Computed values

At the r2SCAN+rVV10 level, C17H15N3O4S (space group P-1) shows an electrons per atom (filled shells, C 2p) of 2.8, a band centre from the valence band top (filled shells, C 2p) of -4.82 eV, an electrons per atom (filled shells, H 1s) of 0.7, a band centre from the valence band top (filled shells, H 1s) of -5.46 eV, an electrons per atom (filled shells, O 2p) of 4.6 and a band centre from the valence band top (filled shells, O 2p) of -3.94 eV.
According to r²SCAN, tetragonal LaAuN (space group P4/nmm, No. 129) has an electrons per atom (filled shells, La 5d) of 1.6, a band centre from the Fermi level (filled shells, La 5d) of -2.35 eV, an electrons per atom (filled shells, La 4f) of 0.2, a band centre from the Fermi level (filled shells, La 4f) of -1.56 eV, an electrons per atom (filled shells, Au 5d) of 9.6 and a band centre from the Fermi level (filled shells, Au 5d) of -3.90 eV.
According to r²SCAN, orthorhombic PdCu₂Ga₃ (space group Pmc2₁, No. 26) has an electrons per atom (filled shells, Ga 4p) of 2.2 and a band centre from the Fermi level (filled shells, Ga 4p) of -4.15 eV.
At the r²SCAN level, tetragonal YPt₂Ge₂ (space group P4/nmm, No. 129) shows an electrons per atom (filled shells, Ge 4p) of 2.9 and a band centre from the Fermi level (filled shells, Ge 4p) of -4.23 eV.
At the r²SCAN level, Ta4GeSi (space group P4/mcc) shows an electrons per atom (filled shells, Ta 5d) of 4.1, a band centre from the Fermi level (filled shells, Ta 5d) of -2.61 eV, an electrons per atom (filled shells, Ge 4s) of 1.2, a band centre from the Fermi level (filled shells, Ge 4s) of -10.30 eV, an electrons per atom (filled shells, Ge 4p) of 3.0 and a band centre from the Fermi level (filled shells, Ge 4p) of -4.61 eV.
At the r²SCAN level, monoclinic Zr₂TiNi₂Pd₂As₄ (space group Pm, No. 6) shows an electrons per atom (filled shells, Pd 4d) of 9.2, a band centre from the Fermi level (filled shells, Pd 4d) of -3.70 eV, an electrons per atom (filled shells, As 4s) of 1.6, a band centre from the Fermi level (filled shells, As 4s) of -12.07 eV, an electrons per atom (filled shells, As 4p) of 3.8 and a band centre from the Fermi level (filled shells, As 4p) of -4.22 eV.
At the r²SCAN level, orthorhombic Ca₂NiPdZn (space group Imm2, No. 44) shows an electrons per atom (filled shells, Ni 3d) of 9.1, a band centre from the Fermi level (filled shells, Ni 3d) of -1.40 eV, an electrons per atom (filled shells, Pd 4d) of 9.6, a band centre from the Fermi level (filled shells, Pd 4d) of -3.19 eV, an electrons per atom (filled shells, Zn 3d) of 10 and a band centre from the Fermi level (filled shells, Zn 3d) of -7.27 eV.
According to r2SCAN+U, tetragonal CaNiF₄ (space group I4/mcm, No. 140) has an electrons per atom (filled shells, Ni 3d) of 8.1, a band centre from the valence band top (filled shells, Ni 3d) of -2.07 eV, an electrons per atom (filled shells, F 2p) of 5.8 and a band centre from the valence band top (filled shells, F 2p) of -2.69 eV.
According to r²SCAN, orthorhombic hafnium titanate (HfTiO₄) (space group P2₁2₁2, No. 18) has an electrons per atom (filled shells, Hf 5d) of 1.7, a band centre from the valence band top (filled shells, Hf 5d) of -3.22 eV, an electrons per atom (filled shells, Ti 3d) of 1.9, a band centre from the valence band top (filled shells, Ti 3d) of -3.10 eV, an electrons per atom (filled shells, O 2p) of 4.9 and a band centre from the valence band top (filled shells, O 2p) of -2.22 eV.
At the r²SCAN level, tetragonal Sr₂MgAg₄In₃ (space group P4̄m2, No. 115) shows an electrons per atom (filled shells, Ag 4d) of 9.8, a band centre from the Fermi level (filled shells, Ag 4d) of -5.10 eV, an electrons per atom (filled shells, In 5s) of 1.5, a band centre from the Fermi level (filled shells, In 5s) of -5.54 eV, an electrons per atom (filled shells, In 5p) of 2.8 and a band centre from the Fermi level (filled shells, In 5p) of -2.03 eV.
At the r2SCAN+rVV10 level, rhombohedral PuCl₆ (space group R3̄, No. 148) shows an electrons per atom (filled shells, Pu 6d) of 2.6, an electrons per atom (filled shells, Pu 5f) of 4.9, a band centre from the valence band top (filled shells, Pu 5f) of -1.56 eV, an electrons per atom (filled shells, Cl 3p) of 5.1 and a band centre from the valence band top (filled shells, Cl 3p) of -1.74 eV.
At the r²SCAN level, trigonal BiGeSbO₆ (space group P312, No. 149) shows an electrons per atom (filled shells, Ge 4p) of 0.9, a band centre from the valence band top (filled shells, Ge 4p) of -5.07 eV, an electrons per atom (filled shells, Sb 5s) of 0.7, a band centre from the valence band top (filled shells, Sb 5s) of -8.58 eV, an electrons per atom (filled shells, Sb 5p) of 1.1 and a band centre from the valence band top (filled shells, Sb 5p) of -5.16 eV.
According to r²SCAN, tetragonal BaRhAsF (space group P4/nmm, No. 129) has an electrons per atom (filled shells, As 4p) of 3.8, a band centre from the Fermi level (filled shells, As 4p) of -4.06 eV, an electrons per atom (filled shells, F 2p) of 5.7 and a band centre from the Fermi level (filled shells, F 2p) of -6.54 eV.
At the r²SCAN level, monoclinic PdAu₂Ga₈ (space group C2/m, No. 12) shows an electrons per atom (filled shells, Ga 4p) of 2.0 and a band centre from the Fermi level (filled shells, Ga 4p) of -4.12 eV.
According to r2SCAN+rVV10, trigonal NaGaP₂Se₆ (space group P3̄1c, No. 163) has an electrons per atom (filled shells, Ga 4s) of 1.1, a band centre from the valence band top (filled shells, Ga 4s) of -6.40 eV, an electrons per atom (filled shells, Ga 4p) of 1.8, an electrons per atom (filled shells, P 3p) of 3.1, an electrons per atom (filled shells, Se 4p) of 4.4 and a band centre from the valence band top (filled shells, Se 4p) of -2.04 eV.
At the r2SCAN+U level, hexagonal Ca₂Co₃O₈ (space group P6₃mc, No. 186) shows an electrons per atom (filled shells, Co 3d) of 6.9, a band centre from the valence band top (filled shells, Co 3d) of -3.32 eV, an electrons per atom (filled shells, O 2p) of 5.0 and a band centre from the valence band top (filled shells, O 2p) of -2.75 eV.
At the r²SCAN level, orthorhombic Ca₄NiGa₃ (space group Pmm2, No. 25) shows an electrons per atom (filled shells, Ni 3d) of 9.1, a band centre from the Fermi level (filled shells, Ni 3d) of -1.57 eV, an electrons per atom (filled shells, Ga 4s) of 1.5, a band centre from the Fermi level (filled shells, Ga 4s) of -6.04 eV, an electrons per atom (filled shells, Ga 4p) of 2.9 and a band centre from the Fermi level (filled shells, Ga 4p) of -1.69 eV.
According to r²SCAN, Sc4OsGa3 (space group P4/mmm) has an electrons per atom (filled shells, Sc 3d) of 1.9, a band centre from the Fermi level (filled shells, Sc 3d) of -2.01 eV, an electrons per atom (filled shells, Os 5d) of 7.1, a band centre from the Fermi level (filled shells, Os 5d) of -2.25 eV, an electrons per atom (filled shells, Ga 4s) of 1.2 and a band centre from the Fermi level (filled shells, Ga 4s) of -6.64 eV.
At the r2SCAN+rVV10 level, monoclinic Sr₂HgBr₆ (space group P2₁/c, No. 14) shows an electrons per atom (filled shells, Hg 5d) of 10, a band centre from the valence band top (filled shells, Hg 5d) of -5.67 eV, an electrons per atom (filled shells, Br 4p) of 5.7 and a band centre from the valence band top (filled shells, Br 4p) of -1.61 eV.
At the r2SCAN+rVV10 level, orthorhombic CsK₂AgBr₄ (space group Cmcm, No. 63) shows an electrons per atom (filled shells, Cs 5p) of 6.0, a band centre from the valence band top (filled shells, Cs 5p) of -7.01 eV, an electrons per atom (filled shells, K 3p) of 6.0, a band centre from the valence band top (filled shells, K 3p) of -11.93 eV, an electrons per atom (filled shells, Ag 4d) of 9.9 and a band centre from the valence band top (filled shells, Ag 4d) of -1.92 eV.
According to r2SCAN+rVV10, orthorhombic Y₄Bi₃Se (space group Cmmm, No. 65) has an electrons per atom (filled shells, Y 4d) of 2.0, an electrons per atom (filled shells, Bi 6s) of 1.6, a band centre from the Fermi level (filled shells, Bi 6s) of -11.40 eV, an electrons per atom (filled shells, Bi 6p) of 3.9, a band centre from the Fermi level (filled shells, Bi 6p) of -2.85 eV and an electrons per atom (filled shells, Se 4p) of 4.7.
At the r²SCAN level, tetragonal PdPtGa₄ (space group P4/mmm, No. 123) shows an electrons per atom (filled shells, Pd 4d) of 9.2, a band centre from the Fermi level (filled shells, Pd 4d) of -3.96 eV, an electrons per atom (filled shells, Pt 5d) of 8.9, a band centre from the Fermi level (filled shells, Pt 5d) of -4.05 eV, an electrons per atom (filled shells, Ga 4s) of 1.1 and a band centre from the Fermi level (filled shells, Ga 4s) of -6.71 eV.
According to r²SCAN, monoclinic Cd₂AlTaO₆ (space group P2₁/c, No. 14) has an electrons per atom (filled shells, Cd 4d) of 9.9, a band centre from the valence band top (filled shells, Cd 4d) of -6.55 eV, an electrons per atom (filled shells, Al 3p) of 0.7, a band centre from the valence band top (filled shells, Al 3p) of -4.13 eV, an electrons per atom (filled shells, Ta 5d) of 2.4 and a band centre from the valence band top (filled shells, Ta 5d) of -3.97 eV.
According to r²SCAN, rhombohedral Mg₂Pt₃Sn₂ (space group R3m, No. 160) has an electrons per atom (filled shells, Pt 5d) of 9.3, a band centre from the Fermi level (filled shells, Pt 5d) of -3.78 eV, an electrons per atom (filled shells, Sn 5s) of 1.5, a band centre from the Fermi level (filled shells, Sn 5s) of -8.30 eV, an electrons per atom (filled shells, Sn 5p) of 3.1 and a band centre from the Fermi level (filled shells, Sn 5p) of -4.06 eV.
According to r²SCAN, monoclinic Rh₃Te₄ (space group C2/m, No. 12) has an electrons per atom (filled shells, Rh 4d) of 8.4, a band centre from the Fermi level (filled shells, Rh 4d) of -2.73 eV, an electrons per atom (filled shells, Te 5s) of 1.8, a band centre from the Fermi level (filled shells, Te 5s) of -12.13 eV, an electrons per atom (filled shells, Te 5p) of 4.0 and a band centre from the Fermi level (filled shells, Te 5p) of -4.00 eV.
At the r²SCAN level, CoNiSi (space group Pnma) shows an electrons per atom (filled shells, Co 3d) of 8.0, a band centre from the Fermi level (filled shells, Co 3d) of -2.08 eV, an electrons per atom (filled shells, Ni 3d) of 8.9, a band centre from the Fermi level (filled shells, Ni 3d) of -2.43 eV, an electrons per atom (filled shells, Si 3p) of 3.0 and a band centre from the Fermi level (filled shells, Si 3p) of -4.96 eV.
At the r2SCAN+U level, monoclinic sodium iron carbonophosphate (Na₃Fe(CO₃)(PO₄)) (space group P2₁/m, No. 11) shows an electrons per atom (filled shells, O 2p) of 5.0 and a band centre from the valence band top (filled shells, O 2p) of -4.40 eV.
According to r²SCAN, tetragonal Hf₂Pt₂Cu₂InAl (space group P4̄m2, No. 115) has an electrons per atom (filled shells, Hf 5d) of 3.2, a band centre from the Fermi level (filled shells, Hf 5d) of -3.02 eV, an electrons per atom (filled shells, Pt 5d) of 8.9, a band centre from the Fermi level (filled shells, Pt 5d) of -4.14 eV, an electrons per atom (filled shells, Cu 3d) of 9.7 and a band centre from the Fermi level (filled shells, Cu 3d) of -3.33 eV.
At the r²SCAN level, orthorhombic Zr₃Mn₂Ga₆ (space group Pmmn, No. 59) shows an electrons per atom (filled shells, Zr 4d) of 3.2, a band centre from the Fermi level (filled shells, Zr 4d) of -2.10 eV, an electrons per atom (filled shells, Mn 3d) of 5.6, a band centre from the Fermi level (filled shells, Mn 3d) of -2.84 eV, an electrons per atom (filled shells, Ga 4s) of 1.1 and a band centre from the Fermi level (filled shells, Ga 4s) of -6.72 eV.
At the r²SCAN level, Y2ScIn (space group P4/mmm) shows an electrons per atom (filled shells, Y 4d) of 2.1, a band centre from the Fermi level (filled shells, Y 4d) of -1.26 eV, an electrons per atom (filled shells, Sc 3d) of 1.7, a band centre from the Fermi level (filled shells, Sc 3d) of -0.91 eV, an electrons per atom (filled shells, In 5s) of 1.2 and a band centre from the Fermi level (filled shells, In 5s) of -5.74 eV.
At the r²SCAN level, YSc2RhPd2Sn3 (space group Amm2) shows an electrons per atom (filled shells, Pd 4d) of 9.3, a band centre from the Fermi level (filled shells, Pd 4d) of -3.56 eV, an electrons per atom (filled shells, Sn 5s) of 1.4, a band centre from the Fermi level (filled shells, Sn 5s) of -7.97 eV, an electrons per atom (filled shells, Sn 5p) of 3.0 and a band centre from the Fermi level (filled shells, Sn 5p) of -3.01 eV.
At the r2SCAN+U level, Bi17W3O33 (space group P1) shows an electrons per atom (filled shells, O 2p) of 5.0 and a band centre from the valence band top (filled shells, O 2p) of -4.11 eV.